Calculated properties

At the r2SCAN+rVV10 level, w-AlN:Y with Y at 16.7% of cation sites ((0001) film, -3% biaxial strain, Al40Y8N48 SQS cell, homogeneous polarization switching via the h-BN-like structure) shows a Psp (half the switching charge along c) of 136.5 μC/cm², a mean anion shift relative to the cation sublattice of 1.292 Å and an average dynamical charge per anion along the switching path of -2.90 e.

According to transition-state theory on ωB97M-V//r2SCAN+rVV10, the reaction Ge-H* + SiHCl3 → Ge-Cl* + SiH2Cl2 on Si0.5Ge0.5(100)-(2×1):H (1 H per dimer atom) (surface cell area 1.22 nm², p = 10 Pa) (remark: r2SCAN+rVV10 missed its lab check on sticking probabilities; one random arrangement of the alloy) has a kB T² d ln k/dT for the reaction from the adsorbed state at 250 °C of 1.57 eV, a log10 of the forward rate constant from the adsorbed state (s⁻¹) at 250 °C of -2.8, a log10 kr (reverse reaction, kr in s⁻¹) at 250 °C of -0.4 and a log10 of the reactive sticking probability at 250 °C of -15.9.

According to rev-vdW-DF2//r2SCAN+rVV10, N2O adsorption on clean Ia-3 In2O3(111) (molecular adsorbate, areal density 0.56 nm⁻²) has an adsorption energy E_ads (negative = exothermic) of -0.34 eV.

At the r2SCAN+rVV10//rev-vdW-DF2 level, *MoBr2 + *H → *MoBr + *HBr on Mo(321) (remark: the same calculation in rev-vdW-DF2 missed its lab check; the path may rise further; only an estimate, as no saddle converged) shows an E_act vs. separately adsorbed reactants of 3.25 eV.

According to B2GP-PLYP-D3(BJ)//ωB97X-D3(BJ), the dissociative (e,2e) ionization of gas-phase P(NH2) to P⁺ and neutral NH2 (remark: not checked against measurements; a ground state's spin is unsure) has a 0 K thermochemical limit for the reaction of 13.42 eV.

At the transition-state theory on optB88-vdW//r2SCAN+rVV10 level, the reaction N-H* + AlCl3 → N-AlCl2* + HCl on amorphous Si3N4 with 4.3 NH2 and 4.3 NH per nm² (1.16 nm² cell, gas at 10 Pa) (remark: not checked against measurements; its edge-sharing tetrahedra may be unusually reactive; one patch of a glass that a learned potential made; the adsorbed by-product has given its proton to another atom; the slab has a lower form) shows an Arrhenius-form activation energy for release of the gaseous product from the surface at 250 °C of 0.80 eV and a log10(k_des/s⁻¹) of the gaseous product at 250 °C of 8.7.

According to r2SCAN meta-GGA, an In atom (neighbours O at 2.09, 2.10, 2.17, 2.21, 2.32 and 2.40 Å; nearest metal Zn at 3.06 Å; 7.09 Å from the defect) at an O vacancy holding one H (charge 0; as H on metal; the missing O was bonded to 1 In, 2 Ga and 1 Zn; nearest metals Ga at 1.8 Å, In at 2.5 Å, Ga at 2.6 Å, Zn at 2.6 Å and Zn at 3.3 Å) in amorphous InGaZnO4 with a low mass density of 5.53 g cm⁻³ (remark: a learned potential made the glass; it may ionize in a larger cell; this form is never the stable one in HSE06) has a local s spin magnetization inside the PAW sphere of 0.002 electrons, a p contribution to the atom's net spin in its projector augmented-wave (PAW) sphere of 0.000 electrons and a net spin of d character in the atom's projector augmented-wave sphere of 0.000 electrons.

At the PBE0-D3(BJ)/SMD//B3LYP-D4 level, Ga-O bond breaking by HF(aq) in Ga2O3 modeled as a GaF2(H2O)-OGa(OH)2(H2O) cluster (1 M etchant, 3 more waters treated explicitly, bond from the metal to the incoming group forms first) (remark: this method missed its lab check; the change with temperature is unreliable; the metal has fewer neighbors than in many solids, so may react far more easily than its film; the metal may hold too few waters; ωB97M-V's barriers on metals are below measured ones; forms with a further bridge, which can be much lower, were left out) shows a lg(k/s⁻¹) per bond from Eyring theory at 80 °C and c(etchant) = 1 mol/L of 9.3.

According to transition-state theory on optB88-vdW//r2SCAN+rVV10, the reaction [C4H9O3P]H* + HfCp(NMe2)3 → [C4H9O3P]Hf(C5H5)(NMe2)2* + HNMe2 (HfCp(NMe2)3 = (cyclopentadienyl)tris(dimethylamido)hafnium) at a full inhibitor layer of butylphosphonic acid (bound by BuPO3H2 → PC4H10O3* + ½ H2; 5.7 per nm²), less one molecule per cell, on bare Ru(0001) (1.57 nm² cell, gas at 10 Pa) (remark: not checked against measurements; a spectator ligand has slipped on or left its metal; an unconfirmed saddle; the reference layer relaxed to a lower form; the separated products may be too high; with estimated vibrations) has a log10 of the site-normalised net rate (s⁻¹) at 150 °C, parallel reactions not considered of -21.6, a log10 of the site-normalised net rate (s⁻¹) at 250 °C, parallel reactions not considered of -18.8 and a log10 of the site-normalised net rate (s⁻¹) at 350 °C, parallel reactions not considered of -16.9.

According to r2SCAN+rVV10, the reaction O-H* + O-AlMeCl* → (O)2AlCl* + CH4 (later ligand exchange; following O-H* + AlMe2Cl → O-AlMeCl* + CH4; the grafted Al is bonded to one O and two OH of the surface) on OH-terminated α-Al2O3(0001) with a bridging-OH coverage of 15.3 per nm² (surface supercell of 1.37 nm²) (remark: this method missed its lab check on barriers) has a barrier height of 0.55 eV and an Ea,rev (from adsorbed products) of 2.04 eV.

According to HSE06 on r2SCAN geometries, an In atom (neighbours O at 2.07, 2.07, 2.11, 2.16 and 2.23 Å; nearest metal In at 3.21 Å; 4.39 Å from the defect) at an O vacancy holding one H (charge 0; as H on metal; the missing O was bonded to 3 In and 1 Ga; nearest metals Ga at 1.6 Å, In at 2.3 Å, In at 2.5 Å, In at 3.6 Å and Ga at 3.8 Å) in amorphous 3:1:1 indium-gallium-zinc oxide (remark: not checked against measurements; a learned potential made the glass; it may ionize in a larger cell; this method's Ga and In couplings were 30 to 70% too small in two measured radicals; the isotropic part lacks core polarization; this form is never the stable one in HSE06) has an isotropic ¹¹⁵In HFCC of 131 MHz, a weakest principal hyperfine coupling to the indium-115 nucleus of 128 MHz, an intermediate-magnitude principal value of the ¹¹⁵In hyperfine tensor of 129 MHz and a strongest principal hyperfine coupling to the indium-115 nucleus of 135 MHz.

According to r2SCAN meta-GGA, a Zn atom (neighbours O at 1.99, 2.00, 2.06, 2.19 and 2.22 Å; nearest metal Zn at 2.76 Å) in amorphous In-Ga-Zn oxide (In:Ga:Zn = 2:3:1) (defect-free, quenched sample 2) (remark: not checked against measurements; a learned potential made the glass) has a Zn 1s binding energy shift without final-state effects, relative to the Zn average in the defect-free film of -0.03 eV.

According to r2SCAN meta-GGA, an O atom (bonded to 1 In and 2 Ga; 2.68 Å from the defect) at interstitial H (charge -1; as a hydroxyl; nearest metals Ga at 2.4 Å, In at 2.6 Å, Ga at 2.9 Å, Ga at 3.0 Å and Ga at 3.1 Å) in amorphous InGaO_x (In/Ga = 1/1) (remark: not checked against measurements; a learned potential made the glass; metals trap two of the electrons, and in HSE06 such forms are almost never as stable as charge +1; includes a lasting rearrangement of the glass; without the cell's charged background, about 0.2 eV higher per unit of positive charge; with the core hole its sign may differ) has an O 1s binding energy shift without final-state effects, relative to the O average in the defect-free film of 0.20 eV and an O 1s binding energy shift in the initial-state approximation, relative to the same atom without the defect of -0.25 eV.

At the transition-state theory on ωB97M-V//PBE0-D3(BJ) level, the gas-phase reaction TiCp(NMe2)3 + H2O → Ti(NMe2)3(OH) + CpH (remark: not checked against measurements; the barrier from the reactants' complex may be much higher) shows a decadic logarithm of the rate per molecule (s⁻¹) at T = 200 °C with 100 Pa of the co-reactant of -7.9, a decadic logarithm of the rate per molecule (s⁻¹) at T = 300 °C with 100 Pa of the co-reactant of -6.1 and a decadic logarithm of the rate per molecule (s⁻¹) at T = 400 °C with 100 Pa of the co-reactant of -4.8.

According to PW6B95-D3(BJ)//ωB97X-D3(BJ), WCl6 + AlH3 → WHCl5 + AlH2Cl (gas-phase ligand exchange) (remark: not checked against measurements) has a H(products) − H(reactants) at 298 K of -76.3 kJ mol⁻¹.

At the CCSD(T)//PBE0-D3(BJ) level, the gas-phase reaction TaCl5(NH3) → TaCl5 + NH3 (remark: not checked against measurements) shows a bond-breaking enthalpy at 298 K of 116.4 kJ mol⁻¹.